Computed values

Ba$_4$Ru$_4$As$_3$P [I4mm, #107]
functional: HSE
calculated band gap: 0.00 eV

BaSiSe$_3$ [C2/m, #12], (001) slab, 21.3 Å thin film
functional: rev-vdW-DF2
remark: doubtful: it includes the strain energy of another functional's geometry
E$_{surf}$: 0.25 J/m^2

Nb$_8$Co$_{12}$GaSiGe$_2$ [P3m1, #156]
functional: GGA-PBEsol
DOS within ~0.4 eV of E$_F$: 1.173 states/eV per atom
mixing enthalpy with respect to P-6m2 Nb$_4$Co$_6$SiGe and P-6m2 Nb$_4$Co$_6$GaGe: -0.367 meV/atom

CmAs [Fm-3m], (001) surface, 5.8 Å film
functional: optB86b-vdW+SOC
calculated band gap: 0.00 eV

Ca6Sc2Cu3Au5 [I4mm]
functional: SevenNet-0 (machine-learned potential)
cell volume per atom: 22.4 Å^3/atom

MgCd3S3Se [P3m1], (11-20) surface, 8.3 Å film
functional: MACE-MPA-0 (machine-learned potential)
E$_{surf}$: 0.30 J/m^2

Co11Pd3 [P3m1], Zn substituting for Co (site 9 of 11), 3.03% Zn
functional: TM
DOS within ~0.4 eV of E$_F$: 0.831 states/eV per atom
spin polarization around the Fermi energy: -61.35 %
total spin moment per cell: 57.48 μB
largest atomic spin magnetic moment: 1.825 μB

Ta$_{10}$W [C2/m, #12], (001) slab, 12.3 Å thin film
functional: EAM (force field)
E$_{surf}$: 2.52 J/m^2

ScInTe$_2$ [R3m, #160], neutral In vacancy, 28-atom simulation cell, with respect to the elemental phases
functional: MACE-MPA-0 (machine-learned potential)
ΔE$_f$: 0.09 eV

Zr$_4$FeAg [P4/mcc, #124]
functional: PET-OMat-S (machine-learned potential)
remark: without LO-TO splitting
top zone-centre optical mode: 256 1/cm

LiCoSO4F [P-1], Bi substituting for Co (site 1 of 2), 1 in 4
functional: AM05
total spin moment per cell: 8 μB
largest atomic spin magnetic moment: 2.436 μB

CoPtNi$_2$Al$_4$ [P4mm, #99], Mn atom occupying a Co lattice site, substitution level 1/4
functional: GGA-PBEsol
cell length a: 2.881 angstrom
cell parameter along the c axis: 11.84 angstrom
mean distance between the dopant and its 8 nearest neighbours: 2.448 angstrom
relative variation of the volume per atom: 0.185 %

Zr$_4$CN$_2$ [Imma, #74]
functional: vdW-DF-C09
DOS within ~0.4 eV of E$_F$: 0.333 states/eV per atom

ZrWSi [Fmmm]
functional: r²SCAN
cell length a: 5.390 angstrom
unit-cell parameter b: 5.394 angstrom
cell parameter along the c axis: 14.28 angstrom
mass density: 9.701 g/cm3
mean distance to the closest neighbouring atom: 2.696 angstrom
average distance from W to its 8 nearest neighbors: 2.680 angstrom

Mn$_2$AlSi [P4/mmm, #123], Ga atom occupying a Si lattice site, substitution level 1/8
functional: PET-OMat-S (machine-learned potential)
energy of substitution: 0.89 eV

In$_3$AlP$_2$As$_2$ [Amm2, #38], Ga atom occupying an In lattice site (site 2 of 2), substitution level 1/12
functional: DD-r²SCANH
calculated widest DOS gap near the Fermi level E$_F$: 1.523 eV
calculated energy gap between occupied and unoccupied states: 1.523 eV

SrLaFeSnO$_6$ [Pc, #7], neutral O vacancy (site 4 of 6), 40-site supercell
functional: GGA-PBEsol
remark: not the ground state
total spin moment per cell: 18 μB
largest atomic spin magnetic moment: 3.731 μB

GaB2P2Sb [P3m1], (11-20) surface, 3.6 Å film
functional: HLE16
calculated smallest direct gap: 1.845 eV

Hf$_5$BN$_4$ [I4/m, #87], C atom occupying a N lattice site, substitution level 1/12
functional: SevenNet-l3i5 (machine-learned potential)
energy of substitution: 1.53 eV

Mg3Co4Si4 [I-43m], Zn substituting for Mg, 1 in 12
functional: r²SCAN+SOC
DOS within ~0.4 eV of E$_F$: 0.400 states/eV per atom

SrCaPtAl [R3m, #160]
functional: TM
remark: doubtful: it includes the strain energy of another functional's geometry
ΔE$_f$: -0.52 eV/atom

YRhAl$_4$Ge$_2$ [R-3m, #166], (11-20) slab, 6.1 Å thin film
functional: HSE
DOS within ~0.2 eV of E$_F$: 0.298 states/eV per atom

YRh$_3$P [I4mm, #107], (100) slab, 3.9 Å thin film
functional: r²SCAN+SOC
remark: doubtful: it includes the strain energy of another functional's geometry
E$_{surf}$: 1.74 J/m^2

L12 YbTl$_3$, (111) slab, 8.2 Å thin film
functional: r²SCAN
mean distance to the closest neighbouring atom: 3.322 angstrom
vertical distance between the film's topmost and bottommost nuclei: 5.720 angstrom
closest atom–atom distance: 3.301 angstrom